First-principles data

SnCuHf (P6_3/mmc) by DFT-LDA (remark: doubtful: it includes the strain energy of another functional's geometry) => energy relative to the P63mc structure 6.21 meV/atom
PtPd2Co2 (I4mm) by DFT-LDA => density of states within about 0.2 eV of the Fermi level 1.129 states/eV per atom, spin polarisation near the Fermi level -31.47 %, largest spin moment on one atom 1.803 μB, magnetocrystalline anisotropy (positive for an easy axis) 0.127 meV/atom, magnetocrystalline anisotropy per volume (positive for an easy axis) 1.600 MJ/m³, orbital moment of the most magnetic element 0.068 μB
In2AgPdNi2 (Amm2) by r²SCAN => density of states within about 0.2 eV of the Fermi level 0.470 states/eV per atom
AlSiSbN4 (R3) by DD-RSH-CAM => calculated band gap 3.95 eV
Ga2SSe2 (C2/m), constrained to the Sc2SSe2 lattice by GGA-PBEsol => mean electron mass 0.39 m_e
NbCs2I6 (Fm-3m), biaxial ε∥ = -1.2%, (110) plane by DFT-LDA (remark: doubtful: a missing or small moment may come from starting with too little spin, or none) => density of states within about 0.2 eV of the Fermi level 1.060 states/eV per atom
Sc2MnRh3 (P-3m1) by SCAN => net moment 0.78 μB/atom
AgCeCa2S4 (P2/m) by MACE-MPA-0 (machine-learned potential) => bulk modulus 52 GPa
Al8W (I4/mmm), biaxial ε∥ = +1%, (001) plane by DFT-LDA => volume 15.5 Å³/atom
Ge4SeTe3 (Cm), biaxial ε∥ = -1.2%, (001) plane by HSE => calculated band gap 0.71 eV
AgLiSc2Se4 (Ima2) by MS2 (remark: doubtful: it includes the strain energy of another functional's geometry) => energy of formation -1.39 eV/atom
Mo3Pt3Co2 (Pmm2) by GGA-PBEsol => lattice constant a 2.689 Å, lattice constant b 4.432 Å, lattice constant c 9.399 Å, density 14.69 g/cm³, mean distance to the nearest neighbour 2.608 Å, shortest distance from Mo to its first shell of neighbours 2.509 Å